Simulation summary

Q: What does r2SCAN meta-GGA give for CaZn<sub>2</sub>Ge<sub>2</sub>(101) (space group I4/mmm) (Zn-terminated, with Ge beneath)?
A: The vacuum work function is 4.54 eV.

Q: What does r2SCAN meta-GGA give for TaRuAs(111) (space group F-43m) (Ta-terminated, with Ru beneath)?
A: The vacuum work function is 3.83 eV.